First-principles data

With DFT (LDA), we obtain for cubic zinc polonide (Fm-3m, No. 225) (remark: doubtful: it includes the strain energy of another functional's geometry) an energy relative to zinc blende of 165.1 meV/atom. With MACE-MPA-0 (machine-learned potential), we obtain for tetragonal intermetallic Ti2AuAg (I4/mmm, No. 139) an isotropic shear modulus μ (Hill approximation) of 37.56 GPa, an E_VRH of 102.4 GPa, a ΔE relative to Pmma of 103.6 meV/atom, a Poisson's ratio (Hill) of 0.363, a polycrystalline longitudinal sound velocity of 4.235 km s⁻¹ and a speed of sound (shear waves, polycrystal) of 1.963 km s⁻¹. Calculations on CSe2 (Pbcn) with hybrid DFT (HSE06) yield a calculated E_gap of 2.74 eV. In the lab, MnFeCoNi (fcc, Fm-3m) at ambient pressure shows a saturation moment per atom of 0.19 μB (as-cast, not at 0 K). Calculations on MnFeCoNi (I-4m2) (at 12 GPa) with DFT (LDA) yield a net spin moment of 0.66 μB/atom. Calculations on monoclinic barium strontium magnesium telluride Ba2SrMgTe4 (P2/m, No. 10) with DFT (r2SCAN) yield a harmonic mean of the directional hole effective masses of 0.382 m0, an isotropic shear modulus μ (Hill approximation) of 18.43 GPa, an E_VRH of 47.03 GPa, a Poisson's ratio (Hill) of 0.276 and a polycrystalline longitudinal sound velocity of 3.478 km s⁻¹. Calculations on monoclinic ordered BeSnP1.5Sb0.5 (C2, No. 5) (lattice fixed to that of Be2Sn2P3As) with DFT (r2SCAN) yield a calculated E_gap of 0.45 eV. Calculations on tetragonal LiO2Cl (P4_2/ncm, No. 138) with SevenNet-l3i5+D3(BJ) (machine-learned potential) yield a C44 of 10.41 GPa and a Poisson's ratio (Hill) of 0.238. Calculations on trigonal lead mercury sulfide PbHgS2 (P3m1, No. 156) with WC yield a C33 of 89.76 GPa, a C44 of 8.52 GPa, a Poisson's ratio (Hill) of 0.387, a polycrystalline longitudinal sound velocity of 3.121 km s⁻¹, a speed of sound (shear waves, polycrystal) of 1.343 km s⁻¹ and a ΘD (elastic) of 151.7 K. With PET-OMAD-S (machine-learned potential), we obtain for tetragonal barium silver copper germanide Ba2Ag4CuGe3 (P-4m2, No. 115) (+1.5% equibiaxial strain in (001)) an atomic volume of 22.1 Å^3/atom. Calculations on tetragonal Sr2MgBN3 (P4/mmm, No. 123) with MACE-MPA-0 (machine-learned potential) yield a minimum optical phonon frequency ω_min at the Γ point (imaginary modes negative) of -219.1 cm⁻¹. With MACE-MPA-0 (machine-learned potential), we obtain for monoclinic Ag2CdGeS3Te (Cm, No. 8) a formation enthalpy of -0.29 eV/atom. Calculations on orthorhombic intermetallic Fe5Al3 (Cmmm, No. 65) (+1.5% [001] uniaxial strain) with DFT (r2SCAN) (remark: doubtful: it relaxed to a cell whose proportions differ from the given one's by over 8%) yield a net spin moment of 1.53 μB/atom.